* polar orthorhombic (Pca21) Hf0.5Zr0.5O2 with Ge on 6.25% of the cation sites, (111) film at 0% biaxial strain, one quasi-random Hf15Zr15Ge2O64 cell, uniform polarization reversal with oxygen crossing the cation planes, through Pbcm: r²SCAN (remark: the same calculation in r2SCAN+rVV10 missed its lab check; real films switch at far lower fields) intrinsic coercive field from the path's steepest slope (forward) 18.9 MV/cm, intrinsic coercive field from the path's steepest slope (backward) 20.4 MV/cm
* wurtzite AlN alloyed with Zn and Ti at 8.33% and 8.33% of the cation sites, respectively, (0001) film, biaxial strain ε = -2%, one quasi-random cation arrangement in an Al40Zn4Ti4N48 cell: DFT-LDA (remark: not checked against measurements) lattice constant a 3.057 Å, lattice constant c 5.024 Å
* the gas-phase reaction [AlMe2(OiPr)]2 → 2 AlMe2(OiPr): ωB97M(2)//PBE0-D3(BJ) (remark: not checked against measurements) dissociation enthalpy at 298 K 247.8 kJ/mol
* gaseous Nb(NEt2), name: (diethylamido)niobium: ωB97X-D3(BJ) Hirshfeld charge on the Nb atom 0.14 e, Hirshfeld charge on the diethylamido ligand -0.14 e, Hirshfeld spin population on the Nb atom 3.85, Hirshfeld spin population on the diethylamido ligand 0.15
* beta-Si3N4 [P63/m], Ti on Si's site, neutral, 1e20 defects/cm³: r2SCAN + T-matrix and Boltzmann transport (remark: this method missed its lab check; this method makes the pure crystal's conductivity far too high) lattice thermal conductivity at 300 K (perpendicular to c) 82.5 W/(m K), lattice thermal conductivity at 300 K (along c) 156 W/(m K)
* low quartz (SiO2), substitutional Hf impurity at the Si site paired with an O vacancy defect, charge +1, spin 1/2, about C1 symmetry, nucleus: O with 2 Si at 1.59 to 1.64 Å, 1.59 Å from the atom with the most spin: HSE (remark: this charge is never the stable one) net p spin on the atom (in its PAW sphere) 0.045 electrons
* complexation equilibrium Au(NH3)(H2O)⁺ + NH3 = Au(NH3)2⁺ + H2O in aqueous medium: PBE0-D3(BJ)/SMD//B3LYP-D4 with 12 explicit outer waters (remark: the same calculation in ωB97M-V/SMD missed its lab check; the method's mean absolute error on like measurements is 2.2 log units) log10 of the binding constant at 25 °C 11.8
* Mn at the Σ3 (111)[1-10] STGB of Mo (bcc), 1.45 at/nm² of solute: RPBE (remark: the same calculation in r2SCAN missed its lab check) segregation energy from its most stable site in bulk Mo (negative if bound) (most stable site) -0.83 eV
* pristine α-Al2O3(0001), C atom (bonded to H and 2 C; one of 3 alike) of intact adsorbed pyridine, θ = 0.73 nm⁻²: PBEsol ΔSCF on r2SCAN+rVV10 geometries (remark: less sure, as electrons probably drifted into a level that the hole pulls down) core-level C 1s binding energy (from the vacuum level of the adsorbate-free surface, calibrated to one measured line) 291.36 eV
* φ-AgIn2 [I4/mcm], (110) top surface, current in that plane and perpendicular to [1-11], single crystal with fully diffuse surfaces: r2SCAN + a Boltzmann size-effect model (remark: not checked against measurements; its bulk resistivity comes from a calculation that missed its lab check) thin-film resistivity at 295 K (5 nm thick) 19.9 μΩ cm, thin-film resistivity at 295 K (10 nm thick) 16.9 μΩ cm, thin-film resistivity at 295 K (20 nm thick) 15.2 μΩ cm
* molecular N2 at an interstitial site in a-In-Zn-O (In:Zn atomic ratio 1:1), at a site beside a void where it rests at charge 0 as an N2 molecule, with N bonded to Zn at 2.37 Å, and N bonded to Zn at 2.17 Å, Zn at 2.36 Å, Fermi level at the conduction band minimum, against N2 gas: HISS (remark: a learned potential made the glass; not checked against measurements; without dispersion; one site in one model) formation energy (charge 0) 2.63 eV
* gas-phase reaction La(NiPr2)3 → La(NiPr2)2 + NiPr2: a collision-limit estimate on ωB97M(2)//PBE0-D3(BJ) (remark: not checked against measurements) log10 of an upper bound on the high-pressure rate constant in s⁻¹ (200 °C) -18.5, log10 of an upper bound on the high-pressure rate constant in s⁻¹ (300 °C) -11.7, log10 of an upper bound on the high-pressure rate constant in s⁻¹ (400 °C) -6.9
* reaction Ti(CH3)Cl3(g) + 7/4 Si2H6(g) → TiSi2(s) + 3/2 SiCl2(g) + 19/4 H2(g) + CH4(g): optB88-vdW//rev-vdW-DF2 (remark: this method missed its lab check, putting depositions too far uphill) electronic reaction energy 0.88 eV, reaction free energy with each gas at 1 bar (200 °C) -1.55 eV, reaction free energy with each gas at 1 bar (300 °C) -2.01 eV, reaction free energy with each gas at 1 bar (400 °C) -2.48 eV
* pristine anatase TiO2(101), reaction Ti(OCH3)2* + CH3OH(g) → Ti(OCH3)3* + H* (on O) at a top Ti atom (originally bonded to 5 O), 1.55 nm² surface cell: r2SCAN+rVV10 (remark: not checked against measurements; a state may be metastable; the last uptake includes an O atom's return to its site) reaction energy of the ligand's uptake -0.47 eV
* perovskite-phase SrTiO3 with Ba occupying 4 of the Sr sites in 8 formula units, one quasi-random cell, (001) film at +1% biaxial strain, space group Ama2, pseudocubic axes a ≤ b: GGA-PBEsol (remark: not checked against measurements; for one orientation of the dopants) lattice constant a 3.980 Å, lattice constant b 3.980 Å, lattice constant c 3.902 Å, volume per formula unit 61.82 Å³, mean bond angle at the anions that join octahedra 172.8 degrees
* amorphous In-Ga-Zn oxide (In:Ga:Zn = 3:1:2), O atom (bonded to 3 In; 2.73 Å from the defect) at an O vacancy holding one H (charge -1; as H on metal; the missing O was bonded to 2 In, 1 Ga and 1 Zn; nearest metals Ga at 1.9 Å, Zn at 1.9 Å, In at 2.1 Å, In at 2.3 Å and In at 3.7 Å): LAK on r2SCAN geometries (remark: such values missed their lab check; a learned potential made the glass; metals trap two of the electrons, and in HSE06 such forms are almost never as stable as charge +1) quadrupole coupling C_Q of ¹⁷O 4.54 MHz